compound & system & theory & remark & result \\
\hline
gas-phase dissociative ionization e⁻ + SiEt(OMe) → SiEt⁺ + OCH3 + 2 e⁻ & - & ωB97M-V//ωB97X-D3(BJ) & not checked against measurements & minimum energy thermochemically required for the reaction at 0 K 11.29 eV \\
(La, Cl) co-doped anatase TiO$_2$ (1 La_Ti + 1 Cl_O in 8 f.u.) & lowest-energy configuration found, relaxed to zero stress, space group Cm & r2SCAN+rVV10 & not checked against measurements; the anatase cell is partly reconstructed; its symmetry isn't settled & average bond length at the La sites 2.406 Å; length of the shortest bond to any lanthanum atom 2.270 Å; effective coordination number of La 5.4; maximum La displacement from the ideal position 1.49 Å; average bond length at the Ti sites 1.903 Å; length of the shortest bond to any titanium atom 1.764 Å \\
a 4-atom In cluster on bare AlN(10-10) & unreacted with the surface & DFT-PBEsol & the same calculation in r2SCAN+rVV10 missed its lab check & energy of the heaped or upright form less the flat-lying form 0.71 eV \\
fluorinated bixbyite In2O3(111), with 3.4 F per nm² & ligand transfer F* + HCl → Cl* + HF, which hands Cl to a top In atom (originally bonded to 3 O and 3 F), 1.78 nm² cell & transition-state theory on RPBE//r2SCAN+rVV10 & r2SCAN+rVV10 missed its lab check on barriers; a barrierless path may exist & log10 of the rate per vacant site in s⁻¹ for barrier crossing from the gas phase, 1 Torr and 150 °C -5.9; log10 of the rate per vacant site in s⁻¹ for barrier crossing from the gas phase, 1 Torr and 250 °C -4.3; log10 of the rate per vacant site in s⁻¹ for barrier crossing from the gas phase, 1 Torr and 350 °C -3.2 \\
the aqueous cleavage of the P-O bond of PO(OH)2-OPO(OH)2 (a cluster model of phosphosilicate glass) by water & 3 further explicit waters, in pure water, direct path with no adduct & PBE0-D3(BJ)/SMD//B3LYP-D4 & this method missed its lab check & maximum Gibbs energy rise from the reactants or any minimum to a later transition state at 25 °C 107.8 kJ/mol; log10 of the reaction rate per bond in 1/s from the Eyring equation for pure water at 25 °C -6.1 \\
gaseous TiF(OH)3⁻ & doublet, anion of: fluorotrihydroxotitanium & ωB97X-D3(BJ) & - & lowest Hirshfeld spin on a single OH ligand 0.02; maximum Hirshfeld spin population on a single hydroxo ligand 0.03 \\
clean Cu(111) surface & reaction HfCp(NMe2)3 → C11H22HfN3* + H* (by C-H scission; HfCp(NMe2)3 = (cyclopentadienyl)tris(dimethylamido)hafnium) at a full inhibitor layer of pivalic acid (bound by tBuCOOH → C5H9O2* + ½ H2; 3.4 per nm²), 1.48 nm² supercell & r2SCAN+rVV10 & an unconfirmed saddle; the inhibitors move aside, over an unknown barrier & q$_{Bader}$ of the reacting Cu atom at the transition state 0.04 e; q$_{Bader}$ of the reacting C atom at the transition state 0.60 e; q$_{Bader}$ of the reacting H atom at the transition state -0.22 e \\
reaction W(N(CH3)2)2* + H* → W(N(CH3)2)* + HN(CH3)2* on W(110) & - & RPBE//rev-vdW-DF2 & this method puts whole depositions too far uphill & surface reaction energy ΔE, each adsorbate in its own cell 1.40 eV \\
[TiF$_7$]³⁻ in aqueous solution & pentagonal dipyramidal, spin singlet & ωB97M-V/SMD//B3LYP-D4 with no outer waters & - & E(HOMO) -9.726 eV; orbital energy of the possibly diffuse LUMO 1.053 eV; solvation free energy (continuum model) -1883.6 kJ/mol; dipole moment in the center-of-mass frame 0.01 D \\
the reaction CHC(CF3)O* + O* → CC(CF3)O* + OH* on Rh(211) & - & harmonic transition-state theory on optB88-vdW//rev-vdW-DF2 & the same calculation in rev-vdW-DF2 missed its lab check on barriers & log10 k$_{fwd}$ (s⁻¹ per site, unit coverages) at 200 °C 5.4; log10 k$_{fwd}$ (s⁻¹ per site, unit coverages) at 300 °C 6.7; log10 k$_{fwd}$ (s⁻¹ per site, unit coverages) at 400 °C 7.6; lg(k$_{rev}$/s⁻¹) at 300 °C, site-normalised, unit coverages 0.7 \\
SiO$_2$(101) surface in the α-cristobalite phase with a silanol number of 4.9 OH/nm² (single silanols) & etch step (*O)3Si(SH) + HF(g) + H2O(g) → (*O)2SiF(SH) + *OH + H2O(g) (HF breaking the Si-O back bond, with H2O as the proton's relay), 1.63 nm² surface cell & rev-vdW-DF2//r2SCAN+rVV10 & not checked against measurements; a better way to the gas may need less & desorption energy E$_{des}$ of the volatile product 0.50 eV \\
(010) facet of YF$_3$ & reaction Y* + 3 F* + 2 H(Me2amd)(g) → Y vacancy + YF(Me2amd)2(g) + 2 HF(g) (Me2amd = N,N'-dimethylacetamidinate) at a top Y atom (originally bonded to 8 F), 1.66 nm² surface cell & r2SCAN+rVV10 & this method missed its lab check on which materials etch & energy change of the overall reaction per etched atom 6.99 eV \\